{"formula": "TlSr2LaHf2Zr2O12", "sg": "P1", "xc": "r²SCAN", "D_calc [g cm⁻³]": 7.45, "energy above the convex hull of competing phases [meV/atom]": 37, "E_coh per atom [eV per atom]": 6.84}
{"formula": "KCuSb₂Te₄", "sg": "R3m", "xc": "r²SCANh", "atomic volume [Å³ per atom]": 32}